[DFT-HSE06] Al2GaZnMg (space group #107): calculated band gap = 0.00 eV
[HSE06+D3(BJ)] La2CCl2 (space group #164), constrained to the Gd2CCl2 lattice: calculated band gap = 0.79 eV
[DFT-HSE06] BaFe2Si (space group P63/mmc) (remark: doubtful: the cell isn't fully relaxed): calculated band gap = 0.00 eV
[TM] Zn3Mg2Se3Te2 (space group #160): calculated band gap = 0.74 eV
[DFT-PBEsol] GeSc2S2Te2 (space group #44), under uniaxial strain of +1.5% in the [010] direction, other dimensions fixed: calculated band gap = 0.00 eV
[TM] Ti3Pb2CaO9 (space group #65), at p = 4.5 GPa: calculated band gap = 1.81 eV
[DFT-HSE06] MgPt4PdSb (space group P4/mmm), +0.75% biaxial strain in the (001) plane: calculated band gap = 0.00 eV
[r2SCAN+SOC] Bi2AgPd9 (space group #123), at p = 4 GPa: calculated band gap = 0.00 eV